DFT results

At the MS2 level, a neutral Nb self-interstitial (Nbᵢ) in tetragonal LaNbO₄ (24-atom cell) shows a net spin moment of the cell of 1 μB and a largest spin moment on one atom of 0.370 μB.
At the vdW-DF2 level, Ag on the Cd site (Ag(Cd)) in MgCdZn₂O₄ (Amm2) (25% Ag) shows a net spin moment of the cell of 1 μB and a largest spin moment on one atom of 0.302 μB.
At the DFT-PBEsol level, Li substituting for Zn in ZnCo2S4 (I41/amd) (1 in 4) (remark: doubtful: the moment doesn't fit the electron count, so bands are partly filled on this k-mesh) shows a net spin moment of the cell of 0.699 μB and a largest spin moment on one atom of 0.063 μB.
According to DFT (LDA), a neutral Ga vacancy (site 2 of 3) in Ga3Al5P4Sb4 (R3m) (48-atom cell) (remark: doubtful) has a net spin moment of the cell of 0.443 μB and a largest spin moment on one atom of 0.112 μB.